Computed values

According to r2SCAN, sulfur trapped by the titanium vacancy in pentatitanium trisilicide (P6_3/mcm) (energetically most favorable Ti site, S adjacent to 5 Ti) has a q_Bader(S) of -1.36 e and a S Bader volume of 19.9 Å^3.

According to r2SCAN, scandium substituting for hafnium next to sulfur substituting for oxygen in baddeleyite-type hafnium oxide (charge +3, on the O site with 3 Hf at 2.04 to 2.14 Å, atom: S with 2 O at 1.64 to 1.65 Å, 1 Sc at 2.48 Å and 4 Hf at 2.64 to 3.14 Å, part of the defect) has a net Bader charge on S in the ground state of 1.01 e.

At the r2SCAN level, tantalum substituting for tungsten next to chlorine substituting for sulfur in tungstenite (tungsten disulfide) (P6_3/mmc) (2H polytype, at the measured lattice, charge 0, atom: S with 2 W at 2.41 Å and 1 Ta at 2.43 Å, 2.4 Å from the defect) shows a net Bader charge on S in the ground state of -0.75 e and a change in S Bader charge relative to the perfect crystal of -0.07 e.